DFT results

Ru(acac)2(CO)2(ads) → Ru(acac)2(CO)(ads) + CO(ads) on O-precovered Ru(10-15) (5.9 O/nm²), 1.69 nm² cell, acac: acetylacetonate; RPBE//rev-vdW-DF2 (remark: the layer rearranges into a higher form than its reference, and a lower one may exist; the search may have missed a lower arrangement of the layer; any barrier to entering the layer is left out; the top lies below the separated reactants or products); energy of the transition state relative to the gas-phase reactant 1.65 eV